| compound | symmetry | case | theory | result |
|---|---|---|---|---|
| cubic InAlO₃ | Pm3̄m, cubic | at 6 GPa | GGA-PBE | volume 9.9 A^3/atom |
| NbVN2 | P-6 | +1.5% biaxial strain in the (0001) plane | GGA-PBEsol | ε_zz (z normal to the (0001) plane) -0.473 % |